{"compound": "hydroxylated monoclinic HfO2(-111) with 2.3 terminal and 2.3 bridging OH per nm²", "system": "ordered monolayer of the silanetriol C8H20O3Si (O-H* + R-Si(OH)3 → O-Si(OH)2R* + H2O, R = octyl), 2.29 molecules/nm², 1 per cell", "method": "BEEF-vdW on rev-vdW-DF2 geometries", "remark": "not checked against measurements; the silanes aren't cross-linked; protons moved, so the layer isn't quite the equation's product; includes a rearrangement of the surface", "ΔE_rxn per molecule (vs uncoated surface + gas, negative if favourable) [eV]": -1.65}